Computed values

| Compound | Case | Functional | Remark | log10 of the pre-exponential factor in s⁻¹ at 900 °C, including the zero-point contribution |
|---|---|---|---|---|
| hydrogenated amorphous silicon carbonitride (a-SiCN:H, 39 at.% H, Si36N22C28H54 cell) | reaction Si-N + H2O → Si-OH + H-N of one molecule with one Si-N bond, at one 1.77 Å bond picked for a low transition state, with the attacked Si bonded to 2 N and 2 C, and the leaving N to 1 H and 2 Si at angles of 116° and 118° to the bond | transition-state theory on r²SCAN+rVV10 | not checked against measurements; the glass is a bond-switching model; leaves out any barrier to the bond's final parting; no tunnelling or back reaction | 11.3 |